[r²SCAN] Mg impurity at the Sigma 11 (113) symmetric tilt boundary about [11̄0] in fcc Rh, most stable site, one solute atom per 0.84 nm²: distance between the magnesium solute and its closest rhodium neighbor = 2.72 Å, Bader charge on the Mg solute atom = 1.61 e, Voronoi atomic volume of segregated Mg = 14.9 Å^3